DFT results

compound & symmetry & case & theory & result \\
\hline
L12 LaPb$_3$ & - & - & DFT (r2SCAN) & net magnetic moment 0.0 μB per atom \\
rhombohedral Rb$_2$Er(SeO$_3$)F$_3$ & No. 160 & - & r2SCAN+rVV10 & density 5.28 g/cm³; energy above competing phases 47 meV/atom \\
orthorhombic BaCu$_2$SnTe$_4$ & No. 40 & - & r2SCAN+rVV10 & bulk modulus 34 GPa \\
Pb2MgWO6 & Pa-3 & (100) surface & DFT (r2SCAN) & surface energy 0.6 J/m² \\
monoclinic TaOBr$_3$ & No. 12 & - & DFT (r2SCAN) & formation energy -1.7 eV per atom \\
Os4AlSi3 & P4/mmm & - & DFT (PBEsol) & net magnetic moment 0.0 μB per atom \\
ZnTi3N2 & P63/mmc & - & DFT (r2SCAN) & resistivity at 300 K of a square wire 8 nm wide in r2SCAN, with any correction for spin-orbit coupling 75.6 μΩ cm; Drude lifetime of the electrons at 300 K in r2SCAN, with any correction for spin-orbit coupling 14.6 fs; phonon-limited resistivity at 77 K by Ziman's formula in r2SCAN, with any correction for spin-orbit coupling 5.59 μΩ cm; plasma energy in r2SCAN, with any correction for spin-orbit coupling 2.59 eV; rise of the phonon-limited resistivity with temperature at 300 K in r2SCAN, with any correction for spin-orbit coupling 0.418 % per K; ratio of the highest to the lowest resistivity by direction 1.16 \\
cubic LiTl$_2$CrF$_6$ & No. 225 & - & hybrid DFT (HSE06) & formation energy -2.6 eV per atom \\
orthorhombic CuMg$_5$O$_6$ & No. 51 & - & r2SCAN+U & density 4.16 g/cm³; energy above competing phases 16 meV/atom \\
Mn5Fe4Ge2Se5 & I4/mmm & - & DFT (r2SCAN) & shear modulus 39 GPa; Young's modulus 102 GPa \\
ScAlN2 & R-3m & - & r2SCAN+rVV10 & volume 10 Å³ per atom \\
orthorhombic TiS$_2$ & No. 64 & temperature: 600, bands: hse06, doping: 21 & Boltzmann transport with scattering in proportion to the density of states (r2SCAN's bands fitted to HSE06's, with spin-orbit coupling) & Seebeck coefficient with 10²¹ electrons per cm³ at 600 K, with scattering in proportion to the density of states -88 μV/K; Seebeck coefficient with 10²¹ holes per cm³ at 600 K, with scattering in proportion to the density of states 3 μV/K \\
GaMoO3 & P63/mmc & temperature: 300 & Boltzmann equation in r2SCAN+U & mean width of the phonons, as a share of their frequency, at 300 K by the Boltzmann equation in r2SCAN+U 0.85 %; share of the lattice thermal conductivity that is tunnelling between modes at 300 K by the Boltzmann equation in r2SCAN+U 0.53 % \\
trigonal SrMgIr$_2$O$_6$ & No. 162 & - & DFT (r2SCAN) & volume 14 Å³ per atom \\
orthorhombic Ag$_3$SbO$_4$ & No. 31 & - & hybrid DFT (HSE06) & calculated least direct gap 1.01 eV; density 6.22 g/cm³; energy above competing phases 134 meV/atom \\
cubic W$_4$Re$_3$Ru & No. 229 & - & DFT (r2SCAN) & reflectance at 58.4 nm by TDDFT 44.4 %; reflectance at 30.4 nm by TDDFT 0.47 %; depth of absorption at 58.4 nm by TDDFT 4.4 nm; depth of absorption at 30.4 nm by TDDFT 17.6 nm \\
tetragonal Pd$_4$Cu$_3$H$_3$ & No. 107 & spin-orbit: if heavy & DFT (r2SCAN) & logarithmic mean energy of the phonons that couple 33.3 meV; London penetration depth without defects in r2SCAN, with any correction for spin-orbit coupling 43 nm; coherence length without defects in r2SCAN, with any correction for spin-orbit coupling 1999 nm; spread of the superconducting gap over the Fermi surface in r2SCAN, with any correction for spin-orbit coupling 168 %; product of λ and the phonons' mean square energy in r2SCAN, with any correction for spin-orbit coupling 943 meV² \\
orthorhombic Be$_2$VN$_3$ & No. 36 & - & DFT (r2SCAN) & formation energy -1.1 eV per atom \\
cubic ordered Nb$_3$Sn$_{0.25}$Ge$_{0.75}$ & No. 202 & - & DFT (r2SCAN) & density 8.63 g/cm³; cohesive energy 6.06 eV/atom; states at Fermi level 1.348 per eV per atom \\
Cr2O3 & R-3c & - & r2SCAN+U & energy given off in reacting with ice 0.21 eV per molecule \\
monoclinic GeIr$_2$S$_3$ & No. 4 & (0 0 1) facet & r2SCAN+rVV10 & surface energy 1.6 J/m² \\
orthorhombic MgCo$_2$O$_4$ & No. 62 & - & DFT (r2SCAN) & net magnetic moment 0.0 μB per atom \\
cubic Mg$_6$GeN$_2$Se & No. 225 & - & DFT (r2SCAN) & formation energy -0.8 eV per atom \\
Cs6Si43H6 & R32 & wavelength: 193 & HSE06 with independent particles, at long wavelengths & long-wave refractive index by independent particles on HSE06's bands 3.36; long-wave birefringence by independent particles on HSE06's bands 0.052 \\